Calculated properties

C<sub>2</sub>H<sub>5</sub> adsorbed on a (0001) ruthenium surface already carrying 1.9 ethylcyclopentadienyl ligands per square nanometer, A = 1.59 nm²; r2SCAN+rVV10//rev-vdW-DF2 (remark: the same calculation in rev-vdW-DF2 missed its lab check on clean surfaces; the clean surface's cell may differ in width); E<sub>ads</sub> − E<sub>ads</sub>(clean surface), positive if weaker: 0.40 eV
CH<sub>3</sub> adsorbed on a (111) rhodium surface already carrying 1.9 ethylcyclopentadienyl ligands per square nanometer, A = 1.57 nm²; RPBE//rev-vdW-DF2 (remark: the same calculation in rev-vdW-DF2 missed its lab check on clean surfaces; the clean surface's cell may differ in width); E<sub>ads</sub> − E<sub>ads</sub>(clean surface), positive if weaker: 0.14 eV
MoO2(acac)2 adsorbed on Mo(110) precovered with 1.7 acac per nm², 1.75 nm² cell, acac: acetylacetonate; RPBE//rev-vdW-DF2 (remark: the same calculation in rev-vdW-DF2 missed its lab check on clean surfaces; an adsorbed state may be short-lived; the search may have missed a lower arrangement of the layer); E<sub>ads</sub> − E<sub>ads</sub>(clean surface), positive if weaker: 1.54 eV
C2H5 adsorbed on Ir(111) precovered with 1.9 (Cp) per nm², 1.61 nm² cell; rev-vdW-DF2 (remark: this method missed its lab check on clean surfaces; the layer has a lower arrangement that the search missed; the clean surface's cell may differ in width); E<sub>ads</sub> − E<sub>ads</sub>(clean surface), positive if weaker: -0.01 eV